Zr₂CrFe₃ (space group R-3m) by SevenNet-0 (machine-learned potential) (remark: not the ground state) -> energy of formation -0.27 eV/atom